* NiRhAs [P4/nmm]: the relaxation of a second structure type (r2SCAN) DFT band gap in the half-Heusler structure 0.00 eV
* NaSrP [P-62m]: the relaxation of a second structure type (r2SCAN) DFT band gap in the half-Heusler structure 2.06 eV
* NaHgP [P63/mmc]: the relaxation of a second structure type (r2SCAN) DFT band gap in the half-Heusler structure 0.00 eV